DFT results

Crystal, Space group, Theory, Bulk modulus [GPa]
Fe4TiSi3, P4/mmm, PBEsol, 258
ZrAuCuZn, F-43m, HSE06, 134
AgHg2GaSe2S2, Cm, PET-MAD-S 1.6 (machine-learned potential), 41
HgAsP, P3m1, PET-OMAD-S (machine-learned potential), 20
ordered Cd0.25Zn0.75O, Amm2, PBEsol, 120
BaIrNiCu, R3m, HSE06, 84
Po3TeSe8, C2, PET-MAD-S 1.6+D3(BJ) (machine-learned potential), 21
SbGaO2S, P4mm, PBEsol, 106